amorphous SiO2 with 4.1×10¹⁴ OH/cm², reaction O-H* + MoO2Br2 → O-MoO2Br* + HBr at a full inhibitor layer of (dimethylamino)trimethylsilane (bound by SiMe3(NMe2) + H* → SiC3H9* + C2H7N; 2.8 per nm²), lateral cell area 1.45 nm², under 10 Pa of gas / transition-state theory on rev-vdW-DF2//r2SCAN+rVV10 (remark: not checked against measurements; one patch of a glass that a learned potential made; the slab has a lower form; with estimated vibrations) / log10 of the site-normalised net rate (s⁻¹) at 250 °C, parallel reactions not considered: -11.9 / log10 of the site-normalised net rate (s⁻¹) at 400 °C, parallel reactions not considered: -9.5 / log10 of the site-normalised net rate (s⁻¹) at 550 °C, parallel reactions not considered: -8.0
amorphous Ta2O5 with 4.7×10¹⁴ OH/cm², reaction Ru(tmm)(CO)3 → Ru(tmm)(CO)2* + CO (Ru(tmm)(CO)3 = tricarbonyl(trimethylenemethane)ruthenium) at a full inhibitor layer of acetylacetone (enol) (bound by Hacac + OH* → C5H7O2* + H2O; 3.1 per nm²), lateral cell area 1.27 nm², under 10 Pa of gas / transition-state theory on optB88-vdW//r2SCAN+rVV10 (remark: not checked against measurements; an unconfirmed saddle; one patch of a glass that a learned potential made; the slab has a lower form; with estimated vibrations) / log10 of the site-normalised net rate (s⁻¹) at 150 °C, parallel reactions not considered: -13.8 / log10 of the site-normalised net rate (s⁻¹) at 250 °C, parallel reactions not considered: -11.3 / log10 of the site-normalised net rate (s⁻¹) at 350 °C, parallel reactions not considered: -9.6
amorphous Si3N4 with 4.3 NH2 and 4.3 NH per nm², reaction Mo(CO)6 → MoC6O6(NH2)* (in which the surface's Si-N bond parts, with what it took from the surface in brackets) at a full inhibitor layer of HCOOH (bound by HCOOH + NH2* → CHO2* + NH3; 4.3 per nm²), 1.16 nm² cell, gas at 10 Pa / transition-state theory on HSE06-D3(BJ)//r2SCAN+rVV10 (remark: not checked against measurements; its edge-sharing tetrahedra may be unusually reactive; one patch of a glass that a learned potential made; the slab has a lower form; with estimated vibrations) / log10 of the site-normalised net rate (s⁻¹) at 150 °C, parallel reactions not considered: -12.3 / log10 of the site-normalised net rate (s⁻¹) at 250 °C, parallel reactions not considered: -10.4 / log10 of the site-normalised net rate (s⁻¹) at 350 °C, parallel reactions not considered: -9.0
bare (0001) face of ruthenium, reaction [C5H14NSi]* + HfCp2Cl2 → Cl* + [C5H14NSi]Hf(C5H5)2Cl* (HfCp2Cl2 = dichlorobis(cyclopentadienyl)hafnium) at a full inhibitor layer of (dimethylamino)trimethylsilane (bound by SiMe3(NMe2) → SiC5H14N* + ½ H2; 1.9 per nm²), lateral cell area 1.57 nm², under 10 Pa of gas / transition-state theory on rev-vdW-DF2//r2SCAN+rVV10 (remark: not checked against measurements; an unconfirmed saddle; the product can fall back, so it assumes a further step that takes 1 s; with estimated vibrations) / log10 of the site-normalised net rate (s⁻¹) at 150 °C, parallel reactions not considered: -16.1 / log10 of the site-normalised net rate (s⁻¹) at 250 °C, parallel reactions not considered: -15.8 / log10 of the site-normalised net rate (s⁻¹) at 350 °C, parallel reactions not considered: -15.5
hydroxylated m-ZrO2(-111) surface (4.5 bridging OH/nm²), reaction [C4H9S]* + Ru(tmm)(CO)3 → [C4H9S]Ru(tmm)(CO)2* + CO (Ru(tmm)(CO)3 = tricarbonyl(trimethylenemethane)ruthenium) at a full inhibitor layer of butanethiol (bound by BuSH + OH* → C4H9S* + H2O; 3.0 per nm²), less one molecule per cell,, lateral cell area 1.33 nm², under 10 Pa of gas / transition-state theory on r2SCAN+rVV10 (remark: not checked against measurements; an unconfirmed saddle; with estimated vibrations) / log10 of the site-normalised net rate (s⁻¹) at 150 °C, parallel reactions not considered: -9.2 / log10 of the site-normalised net rate (s⁻¹) at 250 °C, parallel reactions not considered: -7.6 / log10 of the site-normalised net rate (s⁻¹) at 350 °C, parallel reactions not considered: -6.6
bare (110) face of tungsten, reaction MoCl5 → MoCl4* + Cl* at a full inhibitor layer of 2,2,6,6-tetramethyl-3,5-heptanedione (enol) (bound by Hthd → C11H19O2* + ½ H2; 1.3 per nm²), lateral cell area 1.48 nm², under 10 Pa of gas / transition-state theory on rev-vdW-DF2//r2SCAN+rVV10 (remark: not checked against measurements; from a constrained structure, not a true saddle; other bonds change too; with estimated vibrations) / log10 of the site-normalised net rate (s⁻¹) at 250 °C, parallel reactions not considered: 4.1 / log10 of the site-normalised net rate (s⁻¹) at 400 °C, parallel reactions not considered: 4.1 / log10 of the site-normalised net rate (s⁻¹) at 550 °C, parallel reactions not considered: 4.0
amorphous Al2O3 with 7.2×10¹⁴ OH/cm², reaction O-H* + Ru(EtCp)2 → O-Ru(EtCp)* + EtCpH (Ru(EtCp)2 = bis(ethylcyclopentadienyl)ruthenium) at a full inhibitor layer of aniline (bound by aniline + OH* → C6H6N* + H2O; 4.5 per nm²), less one molecule per cell,, lateral cell area 1.11 nm², under 10 Pa of gas / transition-state theory on rev-vdW-DF2//r2SCAN+rVV10 (remark: not checked against measurements; a surface atom is drawn up, over an unknown barrier; crowded by its periodic images; from a constrained structure, not a true saddle; one patch of a glass that a learned potential made; the final products' energy is unknown; the slab has a lower form; with estimated vibrations) / log10 of the site-normalised net rate (s⁻¹) at 150 °C, parallel reactions not considered: -49.6 / log10 of the site-normalised net rate (s⁻¹) at 250 °C, parallel reactions not considered: -40.6 / log10 of the site-normalised net rate (s⁻¹) at 350 °C, parallel reactions not considered: -34.5
bare (111) face of copper, reaction AlCl3 → AlCl2* + Cl*, lateral cell area 0.88 nm², under 10 Pa of gas / transition-state theory on rev-vdW-DF2//r2SCAN+rVV10 (remark: this method missed its lab check on sticking probabilities; the product can fall back, so it assumes a further step that takes 1 s) / log10 of the site-normalised net rate (s⁻¹) at 150 °C, parallel reactions not considered: -1.2 / log10 of the site-normalised net rate (s⁻¹) at 250 °C, parallel reactions not considered: -1.8 / log10 of the site-normalised net rate (s⁻¹) at 350 °C, parallel reactions not considered: -3.3 / log10 of the site-normalised net rate (s⁻¹) at 450 °C, parallel reactions not considered: -4.4